gaseous RuBr3 was studied in ωB97M-V//PBE0-D3(BJ), where its energy of the sextet relative to the quartet equals 31.3 kJ/mol and its energy of the doublet relative to the quartet equals 42.1 kJ/mol.
The reaction O-H* + ZrCp(NMe2)3 → O-Zr(C5H5)(NMe2)2* + HNMe2 (first ligand exchange) on hydroxylated ZnO (wurtzite) (0001), 5.6 bridging OH/nm^2 (1.08 nm² simulation cell) was studied in r2SCAN+rVV10 (remark: not checked against measurements; the polar slab has an unscreened field), where its adsorption energy before reaction (negative if bound) equals -2.37 eV and its reaction energy at the most stable site found, from separated reactants to separated products equals -3.23 eV.
GaEt3 adsorbed on TiN(111), with a full layer of NH in the places of the next N (molecular adsorbate, areal density 1.08 nm⁻²) was studied in r2SCAN+rVV10 (remark: an idealized termination), where its closest-contact distance between adsorbate Ga and surface H atoms not bonded to each other equals 2.83 angstrom.
Within r2SCAN meta-GGA, SiC (polytype 3C, space group F-43m, dopant As, C-site dopant occupancy 3.12%, concentration 1.5×10²¹ cm⁻³) (neutral dopants arranged periodically, fixed undoped r2SCAN cell, without spin-orbit interaction) (remark: not checked against measurements) is found to have an εF − εc for rigid undoped-host bands at matched electron concentration of 0.643 eV and a density of states at the Fermi energy for a rigid-band model of the pristine host with equal electron density of 4e+21 per eV per cm³.